{"compound": "Y6As5S", "space_group": "C2/m", "system": "neutral S interstitial (S(i)), 36-atom cell", "method": "r2SCAN", "DOS within ~0.4 eV of E_F [states/eV per atom]": 0.127}